Calculated properties

## Ga3Al2N4As (R3m)
HSE results
formation energy: -0.7 eV/atom

## MgZn3S2Te2 (C2), uniaxial [100] strain of +0.8%
GW (G₀W₀@r2SCAN) results
calculated band gap: 3.0 eV

## Ba2TiSnSe6 (Fm-3m)
DFT-LDA results
remark: doubtful
density of states within about 0.2 eV of the Fermi level: 0.386 states/eV per atom

## gamma-titanium monoaluminide, shear strain of +2.4% between the [001] and [110] directions
PET-OMAD-S (machine-learned potential) results
lowest optical phonon at the zone centre (negative if imaginary): 263.2 cm⁻¹

## WNi2 (P6/mmm)
AM05 results
density of states within about 0.2 eV of the Fermi level: 0.760 states/eV per atom
mean Fermi velocity: 4.361 10⁵ m/s

## LaNi2B2 (C2/c)
r²SCAN results
formation energy: -0.5 eV/atom

## CuAg (P-6m2)
GGA-PBEsol results
density of states within about 0.2 eV of the Fermi level: 0.307 states/eV per atom
mean Fermi velocity: 11.10 10⁵ m/s
shear modulus (Hill average): 41.87 GPa
Young's modulus (Hill average): 113.8 GPa
elastic constant C11: 190.1 GPa
elastic constant C12: 118.6 GPa

## Cu2HgSnSe3Te (Cm)
HISS+SOC results
remark: doubtful
calculated smallest direct gap: 0.481 eV

## Li2AcBSe4 (I-42m)
r²SCAN results
hole mass (harmonic mean over directions): 0.631 m_e
highest zone-centre vibration of the computed cell: 553.2 cm⁻¹

## YSbOS2 (P4/nmm), same cell size and shape as BiSbOS2
rVV10 results
calculated smallest direct gap: 0.204 eV

## CaSc2ZrO6 (R3), P = 7.5 GPa
r²SCAN results
calculated smallest direct gap: 5.075 eV

## SrCr2C2 (I4/mmm)
r²SCAN results
density of states within about 0.2 eV of the Fermi level: 0.451 states/eV per atom
spin polarisation near the Fermi level: 24.42 %
largest spin moment on one atom: 1.841 μB

## Pt9AlGa2 (P-3m1)
r²SCAN results
density: 17.91 g/cm³
mean distance to the nearest neighbour: 2.749 Å
lattice constant a: 5.520 Å
lattice constant c: 6.755 Å
mean distance from Al to its 12 nearest neighbours: 2.752 Å
mean distance from Ga to its 12 nearest neighbours: 2.762 Å

## CdBe3S3Se (Pmm2), -3% uniaxial strain along [100]
DD-RSH-CAM results
calculated band gap: 3.9 eV

## Al3P2As (I-4m2), ε_biax = +3% in the (001) plane
r²SCAN results
volume: 22 Å³/atom

## Mo5W4 (P-3m1)
PET-MAD-S 1.6 (machine-learned potential) results
shear modulus (Hill average): 98.94 GPa
Young's modulus (Hill average): 256.7 GPa
elastic constant C11: 342.9 GPa
elastic constant C12: 144.7 GPa
elastic constant C13: 144.9 GPa
elastic constant C33: 343.1 GPa

## Mg4HgSSe4 (R3m)
PET-OMat-S (machine-learned potential) results
shear modulus (Hill average): 15.76 GPa
Young's modulus (Hill average): 42.42 GPa
elastic constant C11: 71.26 GPa
elastic constant C12: 35.14 GPa
elastic constant C13: 31.07 GPa
elastic constant C33: 74.86 GPa

## Rb2CaMgSb2 (P-4m2)
r²SCAN results
electron effective mass: 0.19 m_e

## MgCd3Pb2O8 (R-3m)
GGA-PBEsol results
lowest optical phonon at the zone centre (negative if imaginary): 65.09 cm⁻¹

## Cs3Br2I (P-3m1)
SevenNet-0 (machine-learned potential) results
remark: without LO-TO splitting
highest zone-center phonon: 73 cm-1

## VSnS3Te (P3m1)
rVV10 results
remark: doubtful: it relaxed to a cell whose proportions differ from the given one's by over 8%
magnetic moment: 0.2 μB/atom

## Be5SSe4 (R3m)
HSE results
calculated band gap: 3.4 eV

## KLaGe2O6 (Imm2)
DFT-LDA results
remark: doubtful
hole mass (harmonic mean over directions): 1.168 m_e

## Ca2AsPS6 (R3), ε_biax = +0.5% in the (0001) plane
r2SCAN+D3(BJ) results
energy relative to the unstrained cell: 0.340 meV/atom
mean in-plane stress, positive in tension: 0.459 GPa

## IrNiGe4 (P4/mmm)
MACE-MPA-0 (machine-learned potential) results
remark: without LO-TO splitting
highest zone-center phonon: 202 cm-1

## magnesium fluorotitanate (C2/m)
DFT-LDA results
formation energy: -3.7 eV/atom

## Y2ScInN4 (Cmmm)
PET-MAD-S 1.6 (machine-learned potential) results
formation energy: -1.5 eV/atom

## Ga2B2P3Sb (R3m)
SCAN results
hole mass (harmonic mean over directions): 0.234 m_e

## barium silicide (P63/mmc)
HSE results
remark: doubtful: it includes the strain energy of another functional's geometry
formation energy: -0.4 eV/atom
expt.: BaSi2 (Pnma): formation enthalpy -36.6 kcal/mol, or -0.529 eV/atom (298 K)

## Cs3KAu2As2 (Pm)
r²SCAN results
electron effective mass: 0.43 m_e

## Hg2GeSiBi4 (I-4)
r2SCAN+SOC results
formation energy: 0.2 eV/atom

## LaRu2In2C (P4/mmm)
HSE results
volume: 18 Å³/atom